Calculated properties

crystal & symmetry & case & functional & atomic p spin population ρ_p (PAW sphere) [electrons] \\
\hline
beta-gallium sesquioxide & C2/m & complex formed by an In atom occupying a Ga lattice site and a Be atom occupying a Ga lattice site, charge 0, spin 1/2, on the Ga site with 4 O at a mean 1.84 Å and the Ga site with 6 O at a mean 2.00 Å, about C1 symmetry, nucleus: O with 3 Ga at 1.83 to 1.95 Å, 2.96 Å from the atom with the most spin & HSE06 & 0.015 \\